First-principles data

At the r2SCAN meta-GGA level, an O atom (bonded to 1 In, 1 Ga and 2 Zn; 3.46 Å from the defect) at interstitial H (charge +1; as a hydroxyl; nearest metals Ga at 2.3 Å, Zn at 2.4 Å, Zn at 2.4 Å, Ga at 2.7 Å and Ga at 3.0 Å) in amorphous 1:4:1 indium-gallium-zinc oxide (remark: not checked against measurements; a learned potential made the glass; without the cell's charged background, about 0.2 eV higher per unit of positive charge; with the core hole its sign may differ) shows an initial-state O 1s binding-energy shift (relative to its element's mean in the defect-free film) of -0.02 eV and an initial-state O 1s binding-energy shift (relative to the same atom without the defect) of -0.02 eV.
At the r2SCAN meta-GGA level, an O atom (bonded to 4 Zn; to 5 Zn without the defect; 3.24 Å from the defect) at an O vacancy (charge 0; the missing O was bonded to 1 Ga and 2 Zn; nearest metals Zn at 1.6 Å, Zn at 1.6 Å, Ga at 2.4 Å, Zn at 2.7 Å and Zn at 2.8 Å) in a-GaZnO (Ga:Zn = 1:5) (remark: not checked against measurements; a learned potential made the glass; with the core hole its sign may differ) shows an initial-state O 1s binding-energy shift (relative to its element's mean in the defect-free film) of -0.39 eV and an initial-state O 1s binding-energy shift (relative to the same atom without the defect) of 0.11 eV.
According to r2SCAN meta-GGA, an O atom (bonded to 2 Ga and 2 Zn; to 2 Ga and 1 Zn without the defect; 3.81 Å from the defect) at an O vacancy (charge +2; the missing O was bonded to 1 Ga and 3 Zn; nearest metals Ga at 2.2 Å, Zn at 2.7 Å, Zn at 2.8 Å, Zn at 2.8 Å and Zn at 3.1 Å) in a-GaZnO (Ga:Zn = 1:1) (remark: not checked against measurements; a learned potential made the glass; includes a lasting rearrangement of the glass; without the cell's charged background, about 0.2 eV higher per unit of positive charge; with the core hole its sign may differ) has an initial-state O 1s binding-energy shift (relative to its element's mean in the defect-free film) of 0.10 eV and an initial-state O 1s binding-energy shift (relative to the same atom without the defect) of 0.57 eV.
According to r2SCAN meta-GGA, an O atom (bonded to 2 In and 2 Ga; to 2 In and 1 Ga without the defect; 3.39 Å from the defect) at an O vacancy (charge +2; the missing O was bonded to 1 In and 2 Ga; nearest metals In at 2.4 Å, Ga at 2.5 Å, Ga at 2.6 Å, Ga at 2.8 Å and Ga at 3.2 Å) in a-InGaO (In:Ga = 1:2) (remark: not checked against measurements; a learned potential made the glass; includes a lasting rearrangement of the glass; without the cell's charged background, about 0.2 eV higher per unit of positive charge; with the core hole its sign may differ) has an initial-state O 1s binding-energy shift (relative to its element's mean in the defect-free film) of -0.45 eV and an initial-state O 1s binding-energy shift (relative to the same atom without the defect) of 0.35 eV.
At the r2SCAN meta-GGA level, an O atom (bonded to 1 In and 3 Zn; 2.78 Å from the defect) at interstitial H (charge -1; as a hydroxyl; nearest metals Ga at 2.2 Å, Zn at 2.4 Å, Zn at 2.5 Å, Ga at 2.5 Å and Zn at 2.6 Å) in amorphous 1:2:1 indium-gallium-zinc oxide (remark: not checked against measurements; a learned potential made the glass; metals trap two of the electrons, and in HSE06 such forms are almost never as stable as charge +1; includes a lasting rearrangement of the glass; without the cell's charged background, about 0.2 eV higher per unit of positive charge; with the core hole its sign may differ) shows an initial-state O 1s binding-energy shift (relative to its element's mean in the defect-free film) of -0.38 eV and an initial-state O 1s binding-energy shift (relative to the same atom without the defect) of -0.01 eV.
At the r2SCAN meta-GGA level, an O atom (bonded to 1 In and 2 Ga; 2.55 Å from the defect) at an O vacancy with one H 3.6 Å away (charge -1; as H on metal; the missing O was bonded to 2 In and 1 Zn; the metals nearest to the vacant site are Zn at 1.4 Å, Ga at 1.5 Å, In at 2.4 Å, Zn at 2.9 Å and Zn at 3.5 Å) in a-InGaZnO₄ (cooling rate 3 K/ps) (remark: not checked against measurements; a learned potential made the glass; metals trap two of the electrons, and in HSE06 such forms are almost never as stable as charge +1; without the cell's charged background, about 0.2 eV higher per unit of positive charge; with the core hole its sign may differ) shows an initial-state O 1s binding-energy shift (relative to its element's mean in the defect-free film) of -0.18 eV and an initial-state O 1s binding-energy shift (relative to the same atom without the defect) of 0.09 eV.
At the r2SCAN meta-GGA level, an O atom (neighbours Ga at 1.87 Å (which has 4 O), In at 2.18 Å (6 O), In at 2.28 Å (6 O), In at 2.31 Å (6 O)) in amorphous 3:2:1 indium-gallium-zinc oxide (sample 5, generated by quenching, no defect introduced) (remark: not checked against measurements; a learned potential made the glass) shows an initial-state O 1s binding-energy shift (relative to its element's mean in the defect-free film) of 0.13 eV.
According to r2SCAN meta-GGA, an O atom (bonded to 3 Ga; 2.71 Å from the defect) at an O vacancy with one H 3.0 Å away (charge -1; as H on metal; the missing O was bonded to 3 Ga; the metals nearest to the vacant site are Ga at 1.0 Å, Ga at 1.8 Å, Ga at 2.5 Å, Ga at 3.0 Å and Ga at 3.2 Å) in Ga₂O₃ (amorphous) (remark: not checked against measurements; a learned potential made the glass; metals trap two of the electrons; includes a lasting rearrangement of the glass; without the cell's charged background, about 0.2 eV higher per unit of positive charge; with the core hole its sign may differ) has an initial-state O 1s binding-energy shift (relative to its element's mean in the defect-free film) of 0.41 eV and an initial-state O 1s binding-energy shift (relative to the same atom without the defect) of -0.39 eV.
At the r2SCAN meta-GGA level, an O atom (bonded to 2 In and 1 Ga; to 2 In and 2 Ga without the defect; 3.64 Å from the defect) at an O vacancy holding one H (charge -1; as H on metal; the missing O was bonded to 2 In and 2 Ga; nearest metals In at 1.9 Å, Ga at 2.1 Å, In at 2.2 Å, Ga at 2.3 Å and Ga at 3.4 Å) in a-InGaO (In:Ga = 2:1) (remark: not checked against measurements; a learned potential made the glass; it may ionize in a larger cell; metals trap two of the electrons, and in HSE06 such forms are almost never as stable as charge +1; includes a lasting rearrangement of the glass; without the cell's charged background, about 0.2 eV higher per unit of positive charge; with the core hole its sign may differ) shows an initial-state O 1s binding-energy shift (relative to its element's mean in the defect-free film) of 0.15 eV and an initial-state O 1s binding-energy shift (relative to the same atom without the defect) of -0.46 eV.
According to r2SCAN meta-GGA, an O atom (neighbours Ga at 1.82 Å (which has 4 O), Ga at 1.94 Å (4 O), Ga at 1.95 Å (4 O); 1.69 Å from the defect) at an O vacancy (charge +2; the missing O was bonded to 2 Ga and 1 Zn; nearest metals Ga at 1.9 Å, Ga at 2.1 Å, Zn at 2.5 Å, Ga at 3.4 Å and Ga at 3.5 Å) in a-GaZnO (Ga:Zn = 2:1) (remark: not checked against measurements; a learned potential made the glass; without the cell's charged background, about 0.2 eV higher per unit of positive charge; with the core hole its sign may differ) has an initial-state O 1s binding-energy shift (relative to its element's mean in the defect-free film) of 1.25 eV and an initial-state O 1s binding-energy shift (relative to the same atom without the defect) of 1.43 eV.
At the r2SCAN meta-GGA level, an O atom (bonded to 2 In and 3 Zn; 2.79 Å from the defect) at an O vacancy with one H 2.4 Å away (charge -1; as H on metal; the missing O was bonded to 1 In and 2 Zn; the metals nearest to the vacant site are Zn at 1.5 Å, Zn at 1.6 Å, In at 2.4 Å, Zn at 2.8 Å and Zn at 2.9 Å) in amorphous In-Ga-Zn oxide (In:Ga:Zn = 5:1:6) (remark: not checked against measurements; a learned potential made the glass; it may ionize in a larger cell; metals trap two of the electrons, and in HSE06 such forms are almost never as stable as charge +1; without the cell's charged background, about 0.2 eV higher per unit of positive charge; with the core hole its sign may differ) shows an initial-state O 1s binding-energy shift (relative to its element's mean in the defect-free film) of 0.00 eV and an initial-state O 1s binding-energy shift (relative to the same atom without the defect) of -0.07 eV.
At the r2SCAN meta-GGA level, an O atom (bonded to 1 In and 3 Zn; 3.06 Å from the defect) at an O vacancy holding one H (charge +1; as H on metal; the missing O was bonded to 1 In and 2 Zn; nearest metals Zn at 1.9 Å, In at 1.9 Å, Zn at 2.4 Å, In at 3.4 Å and In at 3.5 Å) in amorphous In-Zn oxide (In:Zn = 2:1) (remark: not checked against measurements; a learned potential made the glass; without the cell's charged background, about 0.2 eV higher per unit of positive charge; with the core hole its sign may differ) shows an initial-state O 1s binding-energy shift (relative to its element's mean in the defect-free film) of -0.28 eV and an initial-state O 1s binding-energy shift (relative to the same atom without the defect) of 0.06 eV.
According to r2SCAN meta-GGA, an O atom (bonded to 2 Ga and 1 Zn; 2.78 Å from the defect) at an O vacancy holding one H (charge +1; as H on metal; the missing O was bonded to 1 Ga and 3 Zn; nearest metals Zn at 1.8 Å, Zn at 1.9 Å, Zn at 2.8 Å, Ga at 3.0 Å and Zn at 3.2 Å) in a-GaZnO (Ga:Zn = 1:2) (remark: not checked against measurements; a learned potential made the glass; includes a lasting rearrangement of the glass; without the cell's charged background, about 0.2 eV higher per unit of positive charge; with the core hole its sign may differ) has an initial-state O 1s binding-energy shift (relative to its element's mean in the defect-free film) of -0.13 eV and an initial-state O 1s binding-energy shift (relative to the same atom without the defect) of 0.08 eV.
According to r2SCAN meta-GGA, an O atom (bonded to 1 In and 2 Ga; 3.83 Å from the defect) (the lower in shift of 2 such) at interstitial H (charge +1; as a hydroxyl; nearest metals Ga at 2.5 Å, In at 2.6 Å, In at 2.6 Å, In at 2.8 Å and Zn at 3.2 Å) in amorphous 2:3:1 indium-gallium-zinc oxide (remark: not checked against measurements; a learned potential made the glass; includes a lasting rearrangement of the glass; without the cell's charged background, about 0.2 eV higher per unit of positive charge; with the core hole its sign may differ) has an initial-state O 1s binding-energy shift (relative to its element's mean in the defect-free film) of -0.36 eV and an initial-state O 1s binding-energy shift (relative to the same atom without the defect) of 0.17 eV.
At the r2SCAN meta-GGA level, an O atom (bonded to 3 In and 1 Zn; 3.18 Å from the defect) at an O vacancy holding one H (charge +1; as H on metal; the missing O was bonded to 1 In and 3 Zn; nearest metals Zn at 1.9 Å, Zn at 2.3 Å, Zn at 2.5 Å, In at 2.8 Å and Zn at 3.8 Å) in amorphous 2:1:2 indium-gallium-zinc oxide (remark: not checked against measurements; a learned potential made the glass; without the cell's charged background, about 0.2 eV higher per unit of positive charge; with the core hole its sign may differ) shows an initial-state O 1s binding-energy shift (relative to its element's mean in the defect-free film) of 0.51 eV and an initial-state O 1s binding-energy shift (relative to the same atom without the defect) of -0.01 eV.
According to r2SCAN meta-GGA, an O atom (bonded to 2 Ga and 1 Zn; 3.33 Å from the defect) at an O vacancy (charge +2; the missing O was bonded to 3 Ga and 1 Zn; nearest metals Zn at 2.3 Å, Ga at 2.4 Å, Ga at 2.5 Å, Ga at 2.6 Å and Ga at 3.2 Å) in a-GaZnO (Ga:Zn = 5:1) (remark: not checked against measurements; a learned potential made the glass; includes a lasting rearrangement of the glass; without the cell's charged background, about 0.2 eV higher per unit of positive charge; with the core hole its sign may differ) has an initial-state O 1s binding-energy shift (relative to its element's mean in the defect-free film) of 0.31 eV and an initial-state O 1s binding-energy shift (relative to the same atom without the defect) of -0.05 eV.